Simulation summary

1. orthorhombic ordered ScAs₀.₅Sb₀.₅ (space group Imma): HSE06 hybrid DFT calculated Eg 0.00 eV